[r2SCAN+rVV10 shifted to the HSE06 gap] monoclinic thallium beryllium chromium telluride (TlBeCrTe₃) in P2₁/m: static refractive index n(0) = 3.40, optical dielectric constant = 11.6, refractive index at 589 nm = 3.62, optical birefringence (λ → ∞) = 0.271, optical anisotropy Δn (589 nm) = 0.252, direct-transition absorption onset at α = 1 × 10⁴ cm⁻¹ = 1.21 eV